Relaxed structures from a DFT study of a Si dangling bond (backed by two O and one Si) near the interface of SiO2 on Si0.75Ge0.25(110) strained to Si

They can include metastable forms and reference structures, such as a clean host or a free molecule. Learned potentials proposed many of the starting structures, and made any amorphous part.

A reaction's end (Ge24H6O73Si128, charge -1, net moment 1 μB), relaxed in r2SCAN:
231
Lattice="10.8886 0 0 0 11.5491 0 -0.1192 0.8476 31.2664" pbc="T T T"
Si 1.5 4.099 0.533
Si 1.488 0.326 0.612
Si 7.93 2.162 0.629
Si 7.963 6.081 0.624
Si 1.458 7.904 0.639
Si 2.856 6.039 0.674
Si 2.722 9.885 0.698
Si 6.625 0.218 0.844
Si 2.894 2.207 0.765
Si 6.679 4.137 0.829
Si 6.707 8.038 0.834
Si 8.07 9.939 0.796
Si 0.014 4.123 2.447
Si -0.001 0.306 2.499
Si 9.489 2.205 2.452
Si 9.489 6.027 2.458
Ge 0.01 7.955 2.557
Si 9.532 9.928 2.613
Si 4.021 6.051 2.707
Si 3.982 9.909 2.688
Si 5.342 0.252 2.775
Si 4.037 2.186 2.781
Ge 5.398 4.126 2.803
Ge 5.39 7.998 2.786
Si 1.231 0.274 4.539
Si 8.155 2.197 4.463
Si 1.277 4.162 4.486
Si 8.194 6.046 4.49
Si 6.777 0.294 4.612
Ge 2.607 2.203 4.642
Si 2.661 6.05 4.599
Si 1.291 7.947 4.597
Ge 2.638 9.905 4.631
Ge 8.177 9.907 4.597
Si 6.848 4.132 4.654
Si 6.816 7.949 4.667
Si 10.844 0.249 6.508
Ge 9.458 2.173 6.481
Ge 10.861 4.155 6.494
Si 4.071 6.045 6.504
Si 9.486 6.091 6.465
Si 10.854 7.983 6.536
Si 5.45 0.262 6.557
Ge 4.066 2.211 6.591
Si 5.462 4.147 6.553
Si 5.426 7.974 6.568
Si 4.073 9.902 6.56
Si 9.502 9.894 6.577
Ge 8.116 6.065 8.428
Ge 1.334 0.271 8.475
Si 6.78 0.27 8.49
Si 2.691 2.225 8.534
Si 8.117 2.194 8.471
Si 1.324 4.112 8.484
Si 6.764 4.106 8.493
Ge 2.709 6.054 8.476
Si 1.327 8 8.46
Si 6.739 8.009 8.525
Si 2.73 9.878 8.5
Si 8.137 9.902 8.498
Si 9.479 2.192 10.4
Si -0.02 4.091 10.418
Si 4.066 6.089 10.437
Ge 9.532 6.066 10.409
Si 0.011 8.022 10.412
Si 9.502 9.902 10.418
Ge 5.396 11.821 10.447
Si 10.844 11.823 10.446
Si 3.999 2.207 10.471
Ge 5.408 4.128 10.461
Si 5.421 7.991 10.482
Si 4.026 9.868 10.472
Si 8.127 2.197 12.334
Si 2.668 2.192 12.404
Si 1.309 4.108 12.366
Si 6.772 4.099 12.419
Ge 2.669 6.072 12.363
Ge 8.128 6.055 12.404
Si 1.296 8.025 12.382
Si 6.736 7.997 12.441
Si 2.698 9.904 12.421
Ge 8.153 9.906 12.396
Si 1.331 11.809 12.372
Si 6.766 11.84 12.406
Si 4.051 2.176 14.312
Ge 9.513 2.225 14.272
Si 5.416 4.082 14.339
Si 0.002 4.162 14.319
Si 9.523 6.077 14.33
Si -0.025 7.988 14.325
Si 5.412 11.828 14.332
Ge 4.086 6.074 14.353
Si 5.416 8.04 14.4
Si 4.016 9.925 14.401
Si 9.477 9.861 14.385
Ge 0.005 11.783 14.368
Si 1.458 4.111 16.179
Ge 8.097 6.068 16.248
Si 2.771 2.171 16.272
Ge 8.192 2.202 16.294
Si 6.739 4.113 16.269
Si 2.689 6.075 16.272
Si 8.101 9.901 16.299
Si 6.766 11.817 16.256
Ge 1.217 7.979 16.375
Si 6.692 8.023 16.387
Si 2.675 9.897 16.377
Si 1.347 11.849 16.361
Si 0.172 4.242 18.088
Si 9.572 6.051 18.097
Si 4.125 2.186 18.217
Si 9.68 2.343 18.198
Si 5.426 4.139 18.232
Si 3.991 6.013 18.221
Si 9.472 9.875 18.195
Si 5.45 11.789 18.204
Si -0.06 11.79 18.284
Si -0.039 7.979 18.431
Si 5.277 7.95 18.358
Si 3.981 9.974 18.377
H 3.194 2.167 19.388
O 8.63 2.789 19.399
O 8.634 5.551 19.386
O 1.005 4.398 19.528
O 6.444 11.711 19.523
O 6.393 4.163 19.578
O 3.087 6.02 19.601
O 8.536 10.06 19.565
O 0.827 11.558 19.663
O 6.112 7.676 19.783
O 3.134 10.295 19.772
Si 7.972 4.178 19.926
Si 7.442 10.839 20.443
Si 1.91 5.355 20.476
Si 1.781 10.649 20.603
H 9.845 7.956 21.076
O 1.153 9.258 21.108
O 1.068 6.5 21.234
Si 6.128 8.187 21.308
O 6.653 9.716 21.313
O 8.231 4.156 21.504
O 8.102 11.879 21.498
O 2.562 4.427 21.628
Si 0.356 7.925 21.568
O 4.649 8.195 21.99
O 1.992 11.509 21.955
O 7.011 7.216 22.288
O 5.011 3.994 22.588
O 3.201 2.082 22.674
Si 3.417 3.683 22.739
Si 8.741 4.601 22.944
Si 7.741 0.827 22.989
O 6.655 2.014 23.019
O 9.205 6.16 23.03
Si 2.133 0.985 23.184
O 9.996 3.719 23.422
Si 8.118 7.281 23.483
Si 6.128 3.412 23.618
Si 4.475 8.326 23.592
O 9.093 1.259 23.74
O 0.767 1.724 23.657
O 8.438 8.874 23.661
O 7.057 11.174 23.795
O 7.416 4.362 23.869
O 3.232 9.27 23.955
Si 10.245 2.298 24.16
O 4.153 6.858 24.218
O 5.839 8.931 24.24
H 0.509 9.242 24.202
O 2.977 4.095 24.258
Si 7.248 9.716 24.411
O 2.674 11.744 24.496
O 0.808 9.878 24.865
O 7.822 6.859 25.043
Si 2.387 10.217 24.961
O 5.367 3.262 25.055
Si 3.92 3.808 25.553
Si 3.633 6.694 25.748
O 10.126 2.544 25.769
O 2.03 6.95 25.842
O 7.589 9.919 25.981
O 10.292 7.142 26.109
O 9.057 4.884 26.33
O 4.035 5.235 26.323
Si 8.811 6.482 26.273
O 3.259 2.693 26.504
O 2.862 10.006 26.502
H 6.665 12.257 26.48
O 4.391 7.844 26.584
Si 9.465 3.444 26.939
Si 0.812 7.051 26.899
Si 6.764 10.892 26.996
O 5.303 10.278 27.208
Si 4.069 9.268 27.283
O 8.135 2.797 27.618
O 8.139 7.047 27.629
O 1.375 1.319 27.781
Si 2.651 2.293 27.931
O 0.886 5.776 27.874
O 1.013 8.314 27.874
O 10.481 3.596 28.196
O 7.478 10.896 28.448
O 9.867 12.042 28.543
O 2.178 3.641 28.704
O 9.683 9.44 28.704
O 3.742 1.498 28.831
Si 0.797 4.479 28.805
O 3.842 8.876 28.843
O 7.389 4.956 28.918
Si 7.46 3.357 28.981
Si 7.43 6.556 28.985
Si 0.36 9.191 29.041
Si 0.542 12.135 28.952
O 5.934 2.849 29.068
O 5.92 7.146 29.079
O 1.115 10.626 29.116
Si 8.936 10.825 29.088
Si 4.762 7.987 29.845
Si 4.801 2.073 29.907
O 8.31 2.913 30.302
O 8.319 6.989 30.285
O 0.664 1.342 30.382
O 0.55 4.875 30.357
O 0.482 8.521 30.507
O 3.785 6.976 30.653
O 8.867 10.916 30.697
O 5.515 0.912 30.775
H 3.548 10.752 30.826
O 3.996 3.059 30.907
O 5.509 9.006 30.853
H 5.588 5.029 30.977

A reaction's end (Ge24H6O73Si128, charge -1, net moment 1 μB), relaxed in r2SCAN:
231
Lattice="10.8886 0 0 0 11.5491 0 -0.1192 0.8476 31.2664" pbc="T T T"
Si 1.493 4.085 0.548
Si 1.482 0.313 0.623
Si 7.918 2.148 0.637
Si 7.953 6.062 0.632
Si 1.451 7.89 0.65
Si 2.846 6.025 0.686
Si 2.715 9.871 0.707
Si 6.617 0.201 0.848
Si 2.887 2.193 0.775
Si 6.666 4.121 0.836
Si 6.702 8.022 0.846
Si 8.063 9.923 0.809
Si 10.878 0.289 2.504
Si 9.479 2.187 2.454
Si 0.002 4.103 2.453
Si 9.48 6.009 2.463
Ge -0.002 7.938 2.563
Si 9.523 9.912 2.623
Si 4.012 6.035 2.716
Si 3.974 9.893 2.694
Si 5.334 0.235 2.78
Si 4.03 2.168 2.788
Ge 5.386 4.108 2.811
Ge 5.38 7.982 2.794
Si 1.222 0.257 4.538
Si 8.148 2.179 4.464
Si 1.268 4.148 4.487
Si 8.184 6.031 4.495
Si 6.771 0.279 4.614
Ge 2.595 2.186 4.645
Si 2.65 6.033 4.607
Si 1.281 7.928 4.599
Ge 2.627 9.886 4.635
Ge 8.167 9.891 4.605
Si 6.844 4.115 4.657
Si 6.807 7.932 4.673
Si 10.839 0.235 6.508
Ge 9.458 2.164 6.481
Ge 10.857 4.146 6.497
Si 4.071 6.036 6.5
Si 9.48 6.079 6.461
Si 10.847 7.968 6.535
Si 5.446 0.25 6.56
Ge 4.066 2.205 6.59
Si 5.461 4.138 6.555
Si 5.42 7.963 6.573
Si 4.072 9.894 6.561
Si 9.501 9.882 6.58
Ge 8.109 6.059 8.422
Ge 1.334 0.27 8.47
Si 6.783 0.266 8.485
Si 2.692 2.222 8.533
Si 8.118 2.19 8.471
Si 1.324 4.107 8.477
Si 6.764 4.099 8.486
Ge 2.708 6.048 8.47
Si 1.33 7.999 8.45
Si 6.739 8.012 8.522
Si 2.729 9.877 8.498
Si 8.138 9.899 8.499
Si 9.49 2.194 10.39
Si -0.014 4.088 10.413
Si 4.077 6.092 10.428
Ge 9.545 6.068 10.394
Si 0.013 8.026 10.399
Si 9.515 9.91 10.405
Si -0.035 11.828 10.443
Ge 5.401 11.824 10.44
Si 4.004 2.207 10.462
Ge 5.409 4.126 10.453
Si 5.423 7.994 10.477
Si 4.034 9.872 10.457
Si 8.136 2.204 12.32
Si 1.312 8.033 12.348
Si 2.683 2.199 12.401
Si 1.318 4.115 12.358
Si 6.779 4.105 12.404
Ge 2.68 6.074 12.352
Ge 8.13 6.062 12.38
Si 6.739 8.004 12.429
Si 2.711 9.911 12.41
Ge 8.153 9.915 12.377
Si 1.347 11.819 12.363
Si 6.772 11.856 12.393
Si 4.066 2.192 14.314
Ge 9.525 2.237 14.257
Si 5.438 4.091 14.333
Si 0.014 4.172 14.312
Ge 4.11 6.082 14.33
Si 9.531 6.079 14.295
Si -0.043 8.003 14.255
Si 5.429 11.844 14.325
Si 5.426 8.056 14.393
Si 4.036 9.946 14.387
Si 9.481 9.89 14.363
Ge 0.019 11.799 14.361
Si 1.46 4.121 16.178
Ge 8.094 6.088 16.206
Ge 1.284 7.998 16.225
Si 2.782 2.187 16.273
Ge 8.214 2.214 16.285
Si 6.752 4.12 16.272
Si 2.717 6.066 16.252
Si 8.096 9.918 16.273
Si 6.766 11.839 16.259
Si 6.692 8.043 16.39
Si 2.701 9.937 16.366
Si 1.35 11.869 16.359
Si 0.192 4.231 18.102
Si 9.53 5.967 18.067
Si 10.706 7.992 18.126
Si 4.125 2.199 18.22
Si 9.68 2.352 18.202
Si 5.431 4.146 18.232
Si 4.003 6.026 18.207
Si 9.432 9.972 18.188
Si 5.45 11.8 18.208
Si -0.036 11.822 18.297
Si 5.282 7.965 18.36
Si 3.982 9.982 18.382
H 0.829 7.954 19.195
H 3.199 2.188 19.396
O 8.613 2.787 19.39
O 8.612 5.547 19.384
O 6.45 11.718 19.524
O 6.377 4.165 19.596
O 0.978 4.455 19.56
O 3.088 6.039 19.584
O 8.538 10.062 19.585
O 0.812 11.54 19.691
O 6.086 7.686 19.803
O 3.114 10.274 19.778
Si 7.956 4.168 19.934
Si 1.922 5.392 20.484
Si 7.434 10.85 20.458
Si 1.769 10.628 20.621
O 1.113 9.209 21.067
O 1.105 6.594 21.209
Si 6.101 8.202 21.325
O 6.642 9.726 21.32
O 8.246 4.141 21.503
O 8.098 11.888 21.508
O 2.561 4.478 21.647
O 4.624 8.232 22.014
O 1.98 11.461 21.99
Si 0.832 7.953 22.089
O 6.979 7.226 22.302
O 3.156 2.089 22.617
O 4.998 3.988 22.587
Si 3.404 3.683 22.737
Si 8.737 4.61 22.944
Si 7.732 0.836 23
O 6.639 2.017 23.02
O 9.186 6.177 22.993
Si 2.118 0.987 23.184
O 9.994 3.739 23.438
Si 8.101 7.284 23.488
O 0.748 1.722 23.646
Si 6.118 3.416 23.621
Si 4.47 8.351 23.625
O 9.077 1.283 23.748
O 8.43 8.875 23.657
O 7.053 11.176 23.798
O 7.404 4.373 23.856
O 3.232 9.306 23.988
Si 10.238 2.311 24.17
O 4.126 6.875 24.219
O 2.965 4.069 24.26
O 5.841 8.937 24.262
H 0.517 9.22 24.356
Si 7.254 9.723 24.424
O 2.692 11.789 24.507
O 0.811 9.978 24.881
O 7.821 6.852 25.042
Si 2.397 10.269 24.997
O 5.361 3.27 25.057
Si 3.91 3.803 25.56
O 10.128 2.549 25.776
Si 3.608 6.698 25.752
O 2.005 6.946 25.837
O 7.611 9.928 25.985
O 10.278 7.144 26.119
O 9.05 4.88 26.331
O 4.018 5.237 26.314
Si 8.801 6.477 26.285
O 3.258 2.688 26.511
O 2.877 10.043 26.529
H 6.665 12.251 26.494
O 4.362 7.85 26.584
Si 0.799 7.045 26.911
Si 9.457 3.441 26.952
Si 6.776 10.887 27.011
O 5.323 10.253 27.209
Si 4.07 9.271 27.303
O 8.128 2.788 27.619
O 8.118 7.041 27.631
O 1.367 1.315 27.781
Si 2.645 2.285 27.94
O 0.876 5.77 27.881
O 1.015 8.315 27.872
O 10.474 3.595 28.204
O 7.482 10.888 28.462
O 9.866 12.033 28.553
O 2.173 3.638 28.701
O 9.686 9.431 28.707
O 3.734 1.484 28.832
Si 0.791 4.473 28.817
O 7.375 4.944 28.905
O 3.839 8.874 28.855
Si 7.447 3.345 28.986
Si 7.411 6.543 28.992
Si 0.363 9.185 29.049
Si 0.541 12.128 28.959
O 5.922 2.834 29.065
O 5.901 7.132 29.076
O 1.117 10.62 29.116
Si 8.94 10.814 29.106
Si 4.793 2.059 29.914
Si 4.753 7.974 29.858
O 8.298 2.905 30.304
O 8.302 6.973 30.287
O 0.668 1.336 30.385
O 0.547 4.867 30.364
O 0.486 8.507 30.506
O 3.769 6.965 30.657
O 8.87 10.899 30.711
O 5.509 0.896 30.774
H 3.538 10.738 30.832
O 3.983 3.043 30.907
O 5.507 8.99 30.859
H 5.579 5.014 30.979

A reaction's end (Ge24H6O73Si128, charge -1, net moment 1 μB), relaxed in r2SCAN:
231
Lattice="10.8886 0 0 0 11.5491 0 -0.1192 0.8476 31.2664" pbc="T T T"
Si 1.5 4.095 0.55
Si 1.484 0.319 0.622
Si 7.923 2.157 0.636
Si 7.958 6.072 0.633
Si 2.855 6.035 0.682
Si 1.455 7.897 0.655
Si 2.719 9.879 0.707
Si 2.89 2.2 0.774
Si 6.672 4.13 0.838
Si 6.704 8.031 0.843
Si 8.067 9.93 0.809
Si 6.623 0.21 0.851
Si -0.005 0.297 2.504
Si 9.485 2.196 2.452
Si 0.008 4.112 2.453
Si 9.486 6.018 2.464
Ge 0.006 7.945 2.57
Si 9.53 9.919 2.621
Si 4.019 6.043 2.714
Si 3.98 9.9 2.693
Si 5.34 0.242 2.781
Si 4.035 2.175 2.787
Ge 5.391 4.116 2.811
Ge 5.386 7.99 2.793
Si 1.229 0.264 4.537
Si 8.155 2.186 4.464
Si 1.275 4.156 4.488
Si 8.192 6.039 4.497
Si 6.778 0.285 4.615
Ge 2.602 2.193 4.645
Si 2.658 6.04 4.607
Si 1.287 7.934 4.609
Ge 2.634 9.893 4.635
Ge 8.175 9.897 4.604
Si 6.851 4.122 4.659
Si 6.814 7.938 4.672
Si 10.846 0.24 6.508
Ge 9.464 2.169 6.481
Ge -0.024 4.151 6.497
Si 4.077 6.04 6.5
Si 9.488 6.084 6.464
Si 10.857 7.972 6.548
Si 5.453 0.253 6.561
Ge 4.074 2.209 6.589
Si 5.468 4.144 6.557
Si 5.427 7.967 6.571
Si 4.077 9.896 6.562
Si 9.509 9.886 6.582
Ge 8.118 6.063 8.425
Ge 1.342 0.271 8.468
Si 6.789 0.266 8.488
Si 2.701 2.223 8.532
Si 8.123 2.192 8.471
Si 1.332 4.108 8.475
Si 6.772 4.103 8.489
Ge 2.714 6.051 8.472
Si 1.335 8.002 8.472
Si 6.745 8.013 8.521
Si 2.736 9.878 8.5
Si 8.146 9.899 8.501
Si 9.495 2.192 10.39
Si -0.009 4.088 10.407
Si 4.081 6.094 10.432
Ge 9.552 6.07 10.399
Si 0.023 8.026 10.433
Si 9.522 9.907 10.409
Si -0.029 11.826 10.438
Ge 5.409 11.819 10.444
Si 4.015 2.205 10.461
Ge 5.417 4.128 10.457
Si 5.431 7.993 10.477
Si 4.039 9.868 10.46
Si 8.141 2.2 12.32
Si 1.324 4.112 12.347
Si 2.686 2.195 12.394
Si 6.789 4.104 12.408
Ge 2.684 6.074 12.355
Ge 8.142 6.063 12.385
Si 1.311 8.027 12.402
Si 6.746 8 12.429
Si 2.715 9.903 12.414
Ge 8.167 9.906 12.384
Si 1.353 11.813 12.355
Si 6.782 11.846 12.399
Si 4.069 2.186 14.304
Ge 9.534 2.229 14.252
Si 5.437 4.086 14.33
Si 0.019 4.166 14.295
Ge 4.112 6.079 14.33
Si 9.541 6.075 14.303
Si -0.021 7.994 14.348
Ge 0.028 11.79 14.349
Si 5.428 11.837 14.325
Si 5.435 8.048 14.392
Si 4.04 9.934 14.389
Si 9.494 9.879 14.373
Si 1.467 4.112 16.151
Ge 8.094 6.068 16.2
Si 2.788 2.181 16.262
Ge 8.214 2.205 16.272
Si 6.755 4.105 16.263
Si 2.738 6.047 16.266
Si 8.09 9.922 16.262
Si 6.764 11.838 16.256
Si 1.362 11.861 16.338
Ge 1.317 7.988 16.36
Si 6.704 8.033 16.388
Si 2.723 9.938 16.378
Si 0.2 4.205 18.068
Si 9.53 5.951 18.058
Si 4.123 2.192 18.212
Si 9.678 2.338 18.179
Si 5.454 4.121 18.229
Si 4.043 6.001 18.203
Si 9.423 9.98 18.17
Si 5.46 11.807 18.211
Si 10.679 7.985 18.252
Si -0.023 11.823 18.263
Si 5.301 7.957 18.358
Si 4.01 9.983 18.38
H 3.205 2.183 19.392
O 8.643 2.762 19.399
O 8.619 5.516 19.374
O 1.055 4.351 19.493
O 6.441 11.745 19.542
O 6.396 4.121 19.596
O 3.125 5.995 19.575
O 8.536 10.112 19.567
O 0.862 11.596 19.639
O 6.11 7.683 19.798
O 3.138 10.28 19.769
Si 7.974 4.139 19.938
Si 1.923 5.352 20.43
Si 0.287 7.935 20.529
Si 7.433 10.87 20.463
Si 1.782 10.656 20.585
O 1.025 6.562 21.017
O 1.083 9.265 21.017
H 9.856 7.965 21.19
Si 6.116 8.201 21.321
O 6.656 9.727 21.313
O 8.263 4.136 21.506
O 8.094 11.9 21.521
O 2.51 4.522 21.678
O 4.634 8.229 21.998
O 1.982 11.471 21.961
O 6.99 7.224 22.299
O 3.118 2.113 22.602
O 4.967 3.999 22.586
Si 3.37 3.704 22.742
Si 7.711 0.843 23.01
O 6.616 2.023 23.016
Si 8.735 4.608 22.953
O 9.194 6.17 23.024
Si 2.102 0.988 23.164
O 9.983 3.729 23.454
Si 8.105 7.283 23.489
O 0.725 1.699 23.642
Si 6.096 3.426 23.612
Si 4.451 8.345 23.603
O 8.424 8.877 23.666
O 9.045 1.285 23.78
O 7.386 4.38 23.845
O 7.027 11.176 23.795
O 3.207 9.285 23.98
Si 10.226 2.3 24.181
O 4.125 6.87 24.213
O 5.823 8.935 24.249
O 2.943 4.072 24.272
Si 7.232 9.721 24.416
O 2.696 11.785 24.476
H 0.371 9.219 24.813
O 0.789 10.082 24.826
O 7.822 6.859 25.05
Si 2.388 10.271 24.972
O 5.347 3.28 25.053
Si 3.898 3.809 25.563
Si 3.612 6.705 25.746
O 10.136 2.545 25.788
O 2.007 6.966 25.842
O 7.592 9.927 25.979
O 10.29 7.164 26.114
O 9.075 4.889 26.333
O 4.006 5.243 26.318
Si 8.809 6.484 26.283
O 3.256 2.691 26.518
O 2.86 10.022 26.508
H 6.676 12.263 26.493
O 4.373 7.853 26.578
Si 0.806 7.039 26.921
Si 9.464 3.445 26.955
Si 6.768 10.896 27.003
O 5.303 10.282 27.19
Si 4.068 9.277 27.287
O 8.126 2.802 27.616
O 8.138 7.046 27.636
O 1.368 1.314 27.786
Si 2.646 2.284 27.946
O 0.877 5.758 27.875
O 1.009 8.309 27.884
O 10.472 3.591 28.216
O 7.476 10.883 28.455
O 9.862 12.034 28.549
O 2.174 3.634 28.712
O 9.682 9.433 28.707
O 3.737 1.484 28.837
Si 0.792 4.468 28.824
O 3.846 8.884 28.843
O 7.372 4.955 28.906
Si 7.446 3.356 28.984
Si 7.419 6.553 28.992
Si 0.537 12.13 28.96
O 5.922 2.841 29.062
O 5.911 7.148 29.071
Si 0.357 9.187 29.058
O 1.112 10.621 29.118
Si 8.933 10.817 29.101
Si 4.796 2.064 29.915
Si 4.758 7.988 29.85
O 8.298 2.914 30.301
O 8.309 6.979 30.289
O 0.662 1.337 30.386
O 0.549 4.877 30.367
O 0.48 8.513 30.517
O 3.773 6.979 30.649
O 8.864 10.905 30.705
O 5.517 0.904 30.776
H 3.54 10.743 30.828
O 3.988 3.05 30.908
O 5.51 9.001 30.855
H 5.584 5.025 30.981

A reaction's end (Ge24H6O73Si128, charge -1, net moment 1 μB), relaxed in r2SCAN:
231
Lattice="10.8886 0 0 0 11.5491 0 -0.1192 0.8476 31.2664" pbc="T T T"
Si 1.496 4.092 0.549
Si 1.481 0.318 0.621
Si 7.921 2.155 0.634
Si 7.956 6.069 0.632
Si 2.851 6.032 0.68
Si 1.452 7.895 0.651
Si 2.716 9.877 0.704
Si 2.888 2.198 0.774
Si 6.668 4.128 0.836
Si 6.702 8.028 0.844
Si 8.065 9.928 0.808
Si 6.622 0.208 0.85
Si -0.008 0.296 2.504
Si 9.482 2.195 2.451
Si 0.005 4.111 2.453
Si 9.482 6.016 2.462
Ge 0.002 7.944 2.563
Si 9.527 9.918 2.62
Si 4.015 6.041 2.712
Si 3.977 9.9 2.691
Si 5.337 0.242 2.78
Si 4.031 2.175 2.787
Ge 5.389 4.115 2.809
Ge 5.382 7.989 2.793
Si 1.225 0.264 4.537
Si 8.152 2.186 4.463
Si 1.271 4.155 4.488
Si 8.187 6.038 4.495
Si 6.774 0.286 4.613
Ge 2.598 2.193 4.645
Si 2.654 6.04 4.604
Si 1.285 7.934 4.598
Ge 2.631 9.894 4.632
Ge 8.171 9.897 4.602
Si 6.847 4.122 4.656
Si 6.81 7.938 4.671
Si 10.841 0.241 6.507
Ge 9.461 2.17 6.48
Ge 10.86 4.152 6.497
Si 4.075 6.04 6.498
Si 9.483 6.085 6.461
Si 10.851 7.974 6.532
Si 5.45 0.255 6.56
Ge 4.069 2.209 6.589
Si 5.464 4.143 6.555
Si 5.424 7.968 6.571
Si 4.075 9.898 6.559
Si 9.504 9.887 6.578
Ge 8.114 6.062 8.423
Si 1.333 8.002 8.446
Ge 1.337 0.272 8.468
Si 6.786 0.269 8.486
Si 2.695 2.224 8.531
Si 8.123 2.192 8.472
Si 1.327 4.109 8.477
Si 6.768 4.102 8.487
Ge 2.711 6.051 8.469
Si 6.742 8.013 8.521
Si 2.733 9.88 8.496
Si 8.141 9.902 8.497
Si 9.493 2.193 10.393
Si -0.01 4.088 10.413
Si 4.079 6.091 10.428
Ge 9.549 6.069 10.396
Si 0.017 8.027 10.395
Si 9.518 9.91 10.402
Si -0.03 11.828 10.441
Ge 5.403 11.825 10.441
Si 4.007 2.207 10.461
Ge 5.412 4.125 10.453
Si 5.426 7.994 10.477
Si 4.037 9.873 10.456
Si 8.138 2.2 12.323
Si 1.318 8.029 12.341
Si 2.691 2.196 12.403
Si 1.322 4.11 12.357
Si 6.781 4.101 12.405
Ge 2.685 6.07 12.354
Ge 8.13 6.058 12.379
Si 6.742 8.001 12.428
Si 2.718 9.907 12.41
Ge 8.155 9.913 12.372
Si 1.353 11.816 12.363
Si 6.774 11.852 12.397
Si -0.044 7.996 14.239
Si 4.08 2.186 14.315
Ge 9.524 2.228 14.263
Si 5.447 4.091 14.34
Si 0.013 4.164 14.307
Ge 4.112 6.077 14.334
Si 9.534 6.072 14.291
Si 5.437 11.833 14.337
Si 5.436 8.047 14.397
Si 4.042 9.935 14.39
Si 9.484 9.884 14.354
Ge 0.022 11.793 14.358
Si 1.463 4.114 16.165
Ge 8.121 6.085 16.219
Ge 1.27 7.993 16.214
Si 2.786 2.182 16.265
Ge 8.209 2.202 16.292
Si 6.763 4.12 16.281
Si 2.715 6.063 16.255
Si 8.11 9.905 16.271
Si 6.764 11.822 16.284
Si 1.361 11.861 16.349
Si 6.704 8.031 16.398
Si 2.703 9.922 16.362
Si 0.218 4.199 18.104
Si 9.561 5.94 18.089
Si 4.116 2.194 18.216
Si 9.68 2.342 18.201
Si 5.433 4.135 18.236
Si 4.003 6.017 18.213
Si 10.696 7.994 18.162
Si 9.44 9.998 18.19
Si 5.423 11.787 18.227
Si -0.012 11.832 18.291
Si 5.289 7.952 18.364
Si 3.965 9.955 18.39
H 1.04 7.983 19.027
H 3.189 2.189 19.39
O 8.626 2.767 19.404
O 8.616 5.518 19.378
O 1.042 4.379 19.54
O 8.51 10.131 19.547
O 6.382 4.14 19.6
O 3.083 6.038 19.584
O 6.392 11.728 19.567
O 0.84 11.572 19.68
O 6.1 7.676 19.801
O 3.069 10.197 19.773
Si 7.959 4.146 19.943
Si 1.903 5.394 20.476
Si 7.414 10.866 20.468
Si 1.741 10.608 20.628
Si 0.048 7.923 20.873
O 1.012 6.589 21.096
O 1.015 9.245 21.104
Si 6.115 8.19 21.326
O 6.663 9.712 21.323
O 8.245 4.142 21.512
O 8.082 11.9 21.518
O 2.53 4.544 21.693
O 4.635 8.224 22.005
O 1.998 11.458 21.975
O 6.986 7.21 22.305
O 3.116 2.118 22.599
O 4.975 3.997 22.6
Si 3.377 3.707 22.749
Si 7.71 0.837 23.012
O 6.618 2.019 23.028
Si 8.735 4.602 22.957
O 9.199 6.163 23.031
Si 2.11 0.986 23.167
O 9.985 3.718 23.443
Si 8.107 7.28 23.487
O 0.729 1.691 23.645
Si 6.101 3.421 23.626
Si 4.45 8.341 23.609
O 8.424 8.873 23.668
O 9.051 1.274 23.774
O 7.027 11.171 23.797
O 7.394 4.371 23.86
O 3.209 9.283 23.989
Si 10.228 2.292 24.177
O 4.124 6.866 24.218
O 2.948 4.067 24.282
O 5.823 8.93 24.255
Si 7.233 9.715 24.419
O 2.708 11.789 24.482
O 0.792 10.096 24.83
H 0.368 9.237 24.856
O 7.822 6.856 25.049
Si 2.393 10.276 24.977
O 5.352 3.276 25.067
Si 3.903 3.805 25.573
O 10.131 2.542 25.784
Si 3.611 6.701 25.751
O 2.006 6.957 25.845
O 7.594 9.924 25.982
O 10.289 7.165 26.114
O 9.078 4.889 26.334
O 4.008 5.241 26.326
Si 8.809 6.483 26.282
O 3.259 2.688 26.526
O 2.859 10.024 26.514
H 6.676 12.259 26.494
O 4.369 7.85 26.582
Si 0.804 7.035 26.923
Si 9.461 3.442 26.952
Si 6.767 10.892 27.004
O 5.303 10.279 27.192
Si 4.066 9.275 27.289
O 8.123 2.801 27.614
O 8.136 7.044 27.635
O 1.365 1.312 27.787
O 0.87 5.757 27.881
O 1.009 8.309 27.881
Si 2.643 2.281 27.951
O 10.47 3.585 28.214
O 7.472 10.879 28.457
O 9.858 12.032 28.549
O 2.169 3.632 28.716
O 9.68 9.431 28.704
O 3.731 1.481 28.845
Si 0.786 4.464 28.826
O 3.843 8.884 28.847
O 7.368 4.952 28.905
Si 7.442 3.353 28.982
Si 7.417 6.551 28.991
Si 0.532 12.128 28.96
O 5.918 2.837 29.062
O 5.909 7.148 29.072
Si 0.355 9.185 29.055
O 1.108 10.619 29.119
Si 8.93 10.813 29.1
Si 4.794 2.062 29.917
Si 4.756 7.986 29.851
O 8.295 2.912 30.299
O 8.307 6.977 30.287
O 0.657 1.335 30.387
O 0.542 4.872 30.37
O 0.477 8.509 30.513
O 3.771 6.975 30.648
O 8.864 10.899 30.705
O 5.515 0.901 30.776
H 3.537 10.743 30.826
O 3.988 3.049 30.911
O 5.507 8.999 30.857
H 5.581 5.023 30.979
